Simulation summary

Crystal	Space group	System	Theory	Remark	Result
IrCo2Cu2Al5	C2/m	-	DFT (PBEsol)	-	electronic density of states near the Fermi level (within about 0.2 eV) 0.477 states/eV per atom
FeMnNi3	Cmcm	at 10 GPa	DFT (PBEsol)	doubtful: it relaxed to a cell whose proportions differ from the given one's by over 8%	electronic density of states near the Fermi level (within about 0.2 eV) 1.080 states/eV per atom; spin polarization near EF -3.98 %; maximum local spin moment 2.493 Bohr magnetons
Mn4FePtPd4	P4mm	-	HISS	not the ground state	electronic density of states near the Fermi level (within about 0.2 eV) 0.256 states/eV per atom; spin polarization near EF -9.35 %; maximum local spin moment 4.556 Bohr magnetons
Ir5Pt3	I-4m2	-	r2SCAN meta-GGA	-	electronic density of states near the Fermi level (within about 0.2 eV) 1.249 states/eV per atom
Nb2Pt	I4/mcm	-	r2SCAN meta-GGA	-	electronic density of states near the Fermi level (within about 0.2 eV) 0.857 states/eV per atom
Al4NP2Sb	P3m1	-	DFT (PBEsol)	-	electronic density of states near the Fermi level (within about 0.2 eV) 0.147 states/eV per atom
VRh8	I4/mmm	at 6 GPa	HISS	doubtful: the average over energy may be far from the value at the Fermi level itself, and can even change the other way	electronic density of states near the Fermi level (within about 0.2 eV) 0.615 states/eV per atom
Au2CdPbS3Te	Cm	lattice parameters set to Ag2CdPbS3Te values	MVS	doubtful: a control may not isolate what it is meant to, or may not be quite as described	electronic density of states near the Fermi level (within about 0.2 eV) 0.429 states/eV per atom
NiRhPdGa	F-43m	-2% isotropic strain within the (001) plane	TM	-	electronic density of states near the Fermi level (within about 0.2 eV) 0.975 states/eV per atom; avg. Fermi velocity vF 1.891 10⁵ m/s; spin polarization near EF -72.86 %; maximum local spin moment 0.707 Bohr magnetons
Co3Si	P63/mmc	+3% uniaxial strain along [0001]	WC	-	electronic density of states near the Fermi level (within about 0.2 eV) 1.152 states/eV per atom
Ta4SnC2As	P-6m2	-	r2SCAN-L	-	electronic density of states near the Fermi level (within about 0.2 eV) 0.397 states/eV per atom
CuHf	Pm-3m	-	r2SCAN meta-GGA	-	electronic density of states near the Fermi level (within about 0.2 eV) 1.526 states/eV per atom; avg. Fermi velocity vF 2.503 10⁵ m/s; Hill shear modulus 19.37 GPa; E_VRH 55.56 GPa; second-order elastic constant C11 150.5 GPa; second-order elastic constant C12 134.5 GPa
MnPtNi2	P4/mmm	-	r2SCAN meta-GGA	-	electronic density of states near the Fermi level (within about 0.2 eV) 0.533 states/eV per atom; avg. Fermi velocity vF 4.742 10⁵ m/s; spin polarization near EF -22.83 %; maximum local spin moment 3.814 Bohr magnetons
LaGa2	P6/mmm	-	DFT-LDA	-	electronic density of states near the Fermi level (within about 0.2 eV) 0.538 states/eV per atom; avg. Fermi velocity vF 4.804 10⁵ m/s
NpAsS	P4/nmm	-	r2SCAN+SOC	-	electronic density of states near the Fermi level (within about 0.2 eV) 0.668 states/eV per atom; maximum local spin moment 3.524 Bohr magnetons; maximum on-site orbital magnetic moment (absolute value) 1.412 Bohr magnetons
Ta2W3Nb2	R-3m	-	WC	-	electronic density of states near the Fermi level (within about 0.2 eV) 0.846 states/eV per atom
Cd2LaRh	Cmcm	[010] axis strained uniaxially by +2%	DFT (PBEsol)	-	electronic density of states near the Fermi level (within about 0.2 eV) 0.550 states/eV per atom; strain energy 2.793 meV atom⁻¹; uniaxial stress (tension positive) 2.096 GPa
Hg4SrAs2	R-3m	-2.4% uniaxial strain along [11-20], other dimensions held	DFT (PBEsol)	-	electronic density of states near the Fermi level (within about 0.2 eV) 0.301 states/eV per atom; uniaxial stress (tension positive) -1.833 GPa
NbWMn2	Fm-3m	-	optB86b-vdW	-	electronic density of states near the Fermi level (within about 0.2 eV) 1.040 states/eV per atom; avg. Fermi velocity vF 2.695 10⁵ m/s
FeRhPd	P4/nmm	-	SCAN+rVV10	-	electronic density of states near the Fermi level (within about 0.2 eV) 0.880 states/eV per atom; spin polarization near EF -16.57 %; maximum local spin moment 3.207 Bohr magnetons
B19 MoRh	Pmma	uniaxially strained by +2.4% along [100], zero transverse strain	DFT (PBEsol)	-	electronic density of states near the Fermi level (within about 0.2 eV) 0.789 states/eV per atom; avg. Fermi velocity vF 5.126 10⁵ m/s; strain energy 13.42 meV atom⁻¹; uniaxial stress (tension positive) 12.27 GPa
1T-TiS2	-	under +4.5% shear between [1-100] and [11-20]	v2-sregTM	-	electronic density of states near the Fermi level (within about 0.2 eV) 0.103 states/eV per atom
RuNi2Pt2Pd	P4/mmm	-	DFT (PBEsol)	-	electronic density of states near the Fermi level (within about 0.2 eV) 1.530 states/eV per atom; spin polarization near EF -37.95 %; Hill shear modulus 114.4 GPa; E_VRH 298.4 GPa; second-order elastic constant C11 423.4 GPa; second-order elastic constant C12 160.6 GPa
PdPt6	R-3m	-	MS-PBEl	-	electronic density of states near the Fermi level (within about 0.2 eV) 0.900 states/eV per atom
ZrPd8	I4/mmm	at 2 GPa	vdW-DF3-opt2	-	electronic density of states near the Fermi level (within about 0.2 eV) 0.943 states/eV per atom
TaAlGe	Cmcm	-	DFT (PBEsol)	-	electronic density of states near the Fermi level (within about 0.2 eV) 0.274 states/eV per atom
MgNi4Ga3	R-3m	-	DFT (PBEsol)	-	electronic density of states near the Fermi level (within about 0.2 eV) 0.437 states/eV per atom
BaSrHg2Sb2	P-3m1	-	SOGGA	-	electronic density of states near the Fermi level (within about 0.2 eV) 0.332 states/eV per atom
ScHf4Fe5	P4/mmm	-	TPSS	-	electronic density of states near the Fermi level (within about 0.2 eV) 0.290 states/eV per atom
AlBSb2	R3m	+2.25% isotropic strain within the (10-10) plane	BLYP	-	electronic density of states near the Fermi level (within about 0.2 eV) 0.025 states/eV per atom
Y2VCo2	Immm	on the lattice of Y2TaCo2	vdW-DF-cx	-	electronic density of states near the Fermi level (within about 0.2 eV) 1.247 states/eV per atom
Zr4ZnC2Bi	P-6m2	-	SOGGA	-	electronic density of states near the Fermi level (within about 0.2 eV) 0.599 states/eV per atom